Calculated properties

* ScSbO4 in I41md: r2SCAN first-order pressure coefficient of the electronic gap 38.0 meV/GPa, calculated band-gap deformation potential dE_g/d ln V -7.23 eV, calculated change in the smallest direct energy gap per unit volumetric strain -7.23 eV, modulus of hydrostatic compression 190 GPa
* Zr6FeCl14 in Cmce: r²SCAN+rVV10 first-order pressure coefficient of the electronic gap -32.2 meV/GPa, calculated band-gap deformation potential dE_g/d ln V 0.79 eV, calculated change in the smallest direct energy gap per unit volumetric strain 0.66 eV, modulus of hydrostatic compression 24.6 GPa
* Eu2(C2O4)(HPO3)2·4H2O in P-1: r2SCAN first-order pressure coefficient of the electronic gap 46.5 meV/GPa, calculated band-gap deformation potential dE_g/d ln V -1.64 eV, calculated change in the smallest direct energy gap per unit volumetric strain -1.64 eV, logarithmic volume derivative of the magnetic moment 0.09, modulus of hydrostatic compression 35.2 GPa
* CuCaBaF6 in Imma: r2SCAN first-order pressure coefficient of the electronic gap -24.7 meV/GPa, calculated band-gap deformation potential dE_g/d ln V 1.71 eV, calculated change in the smallest direct energy gap per unit volumetric strain 1.65 eV, logarithmic volume derivative of the magnetic moment 0.05, modulus of hydrostatic compression 69.0 GPa